Calculated properties

MgGaGe in R-3m, rhombohedral | r²SCAN | average net Bader charge per Mg atom: 1.54 e | average net Bader charge per Ga atom: -0.04 e | average net Bader charge per Ge atom: -1.50 e
Cs3CdMn2Cl9 in P-3m1, trigonal | r²SCAN+U+rVV10 | average net Bader charge per Cs atom: 0.87 e | average net Bader charge per Cd atom: 1.24 e | average net Bader charge per Mn atom: 1.47 e | average net Bader charge per Cl atom: -0.76 e
Zr2Mn3Fe in C2, monoclinic | r²SCAN | bulk modulus K: 89 GPa
Y2ScPtGa3Ge2 in Amm2 | r²SCAN | average net Bader charge per Y atom: 1.62 e | average net Bader charge per Sc atom: 1.53 e | average net Bader charge per Pt atom: -1.70 e | average net Bader charge per Ga atom: -0.02 e | average net Bader charge per Ge atom: -1.50 e
TiW in P21/m | r²SCAN | Fermi-level DOS including spin-orbit effects: 0.95 per eV per atom | binding energy per atom relative to free atoms (SOC included): 6.12 eV atom⁻¹
Sc8ZrN6 in R-3, rhombohedral | r²SCAN | plasma frequency ωp: 3.15 eV | Fermi velocity vF (rms): 4.07 ×10⁵ m/s | electrical resistivity times electron MFP: 21.1 ×10⁻¹⁶ Ω m² | lowest Drude plasma frequency: 1.46 eV | plasma frequency along the direction where it is highest: 3.72 eV | figure of merit ρλ along the optimal transport axis: 15.5 ×10⁻¹⁶ Ω m²
CsRbSe2 in P-62m, hexagonal | r²SCAN+rVV10 | energy above the convex hull: 24 meV per atom | atomization energy per atom: 2.88 eV atom⁻¹ | mass per unit volume: 3.80 g/cc
Lu2Mo4O15 in P21/c, monoclinic | r²SCAN | bulk modulus K: 51 GPa
LaYIn in P63/mmc | r²SCAN | width of the photon-energy range with hyperbolic dispersion: 0.00 eV | ⟨ε2^inter⟩ (800–2500 nm): 28
SmPO4 in P6422 | r²SCAN | hole effective mass in the ab plane: 4.9 m_0 | c-axis hole mass mh,c: 2.6 m_0
Ba2V2O7 in C2/m, monoclinic | r²SCAN | energy above the convex hull: 64 meV per atom | atomization energy per atom: 6.01 eV atom⁻¹ | mass per unit volume: 4.02 g/cc
Na2Np2O7 in P21/c, monoclinic, 237Np Mössbauer effect | r²SCAN | Np isomer shift relative to NpAl2: -55 mm/s